{"formula": "Ca₃Pd₂", "sg": "#148", "case": "Ca_Pd⁰, 30-atom cell, Pd-rich", "xc": "PBEsol", "defect formation energy [eV]": 3.59}
{"formula": "Be₁₂Nb", "sg": "#139", "case": "v_Be⁰ (12-fold site), 52-atom cell, Nb-rich", "xc": "BLYP", "remark": "doubtful: it includes the strain energy of another functional's geometry", "defect formation energy [eV]": 1.06}
{"formula": "AgPS₄", "sg": "#2", "case": "v_S⁰ (site 2 of 4), 36-atom cell", "xc": "rev-vdW-DF2", "remark": "doubtful: the moment doesn't fit the electron count, so bands are partly filled on this k-mesh", "net spin moment of the cell [μB]": 0.828, "largest spin moment on one atom [μB]": 0.079}
{"formula": "SrCuGaSi₂", "sg": "#119", "case": "(1 0 0) surface plane, 6.4 Å film", "xc": "HSE06", "remark": "doubtful", "work function [eV]": 3.92}
{"formula": "Ta3NbRu4", "sg": "I4/mmm", "xc": "r2SCAN", "energy of formation [eV per atom]": -0.32}
{"formula": "MnCo₂Sn", "sg": "#225", "case": "Zn_Mn, 1 in 8", "xc": "PBEsol", "density of states within about 0.4 eV of the Fermi level [states/eV per atom]": 0.522, "spin polarisation near the Fermi level [%]": 34.62, "net spin moment of the cell [μB]": 35.37, "largest spin moment on one atom [μB]": 3.143}
{"formula": "Cu2Cr3AsS8", "sg": "R-3m", "case": "neutral Cr vacancy, 28-atom cell, from the pure elements", "xc": "SevenNet-l3i5 (machine-learned potential)", "defect formation energy [eV]": 3.52}
{"formula": "ZrTa₂NbN₄", "sg": "#187", "case": "Hᵢ⁰, 32-atom cell", "xc": "r²SCAN+D3(BJ)-ATM", "density of states within about 0.4 eV of the Fermi level [states/eV per atom]": 0.230}
{"formula": "CaTlBr3", "sg": "P21/m", "case": "sheet, 2 layers", "xc": "HISS+SOC", "electron affinity [eV]": 2.52}
{"formula": "WMoSSe₃", "sg": "#11", "case": "ultrathin sheet, 2 layers", "xc": "TM", "hole mass (harmonic mean over directions) [m_e]": 1.413}
{"formula": "Ca₄N₂ClI", "sg": "#166", "case": "As_N, 1 in 8", "xc": "PBEsol", "substitution energy [eV]": 0.81}
{"formula": "RuCu₅", "sg": "#6", "xc": "HSE06", "volume [Å³ per atom]": 12.3}
{"formula": "Sc2Ni3Sn2", "sg": "R3m", "case": "neutral Sc vacancy (13-fold site), 28-atom cell, from the pure elements", "xc": "GAM", "remark": "doubtful: it includes the strain energy of another functional's geometry", "defect formation energy [eV]": 3.24}
{"formula": "Fe₄RhPt", "sg": "#216", "case": "Fe_Pt⁰, 24-atom cell", "xc": "r2SCAN", "mean outward shift of the defect site's first shell of neighbours [Å]": -0.021, "largest shift of a host atom [Å]": 0.122}
{"formula": "FeNi₂", "sg": "#139", "case": "(1 1 0) surface plane, 7.0 Å film", "xc": "WC", "density of states within about 0.2 eV of the Fermi level [states/eV per atom]": 1.044, "spin polarisation near the Fermi level [%]": -67.64, "largest spin moment on one atom [μB]": 3.086}
{"formula": "RuNiCu₂", "sg": "#160", "case": "(11-20) surface plane, 5.1 Å film", "xc": "PBEsol", "surface energy [J/m²]": 2.45}